Q: What does PET-MAD-S 1.6 (machine-learned potential) give for ordered Sr0.5Ca0.5S [#166] (remark: without LO-TO splitting)?
A: The highest zone-center phonon is 261 cm⁻¹.

Task: estimate the DFT-PBEsol result for ZnMoN2 [P63mc].
Answer: volume 10.4 Å³ per atom

Q: What does DFT-PBEsol give for Bi3SbO2Se4 [#8] (remark: without LO-TO splitting)?
A: The highest zone-center phonon is 491 cm⁻¹.

Task: estimate the DFT-PBEsol result for Y2GaTe [#166].
Answer: elastic Debye temperature 253.2 K

Q: What does DFT-PBEsol give for Sc2SnN3 [#71] (remark: without LO-TO splitting)?
A: The highest zone-center phonon is 512 cm⁻¹.

Task: estimate the hybrid DFT (HSE06) result for Y4SbS3 [#139].
Answer: volume 23.2 Å³ per atom

Task: estimate the optB88-vdW result for HfCuGe [#187].
Answer: volume 16.1 Å³ per atom

Task: estimate the BEEF-vdW result for LuHCl [#166].
Answer: formation energy -1.36 eV per atom

Q: What does HSEsol give for Sr2IrRuFe2Sn4 [C222]?
A: The theoretical band gap is 0.00 eV.

Task: estimate the WC result for Si7Ge9 [P3m1] (+0.8% uniaxial strain along [0001]).
Answer: energy relative to the unstrained cell 0.743 meV/atom and uniaxial stress, positive in tension 1.399 GPa

Q: What does DFT (r2SCAN) give for InAlPBi [#26]?
A: The formation energy is -0.20 eV per atom.

Task: estimate the DFT-PBEsol result for Ga4SiO8 [#12] (+4.5% isotropic strain within the (001) plane) (remark: without LO-TO splitting).
Answer: highest zone-center phonon 841 cm⁻¹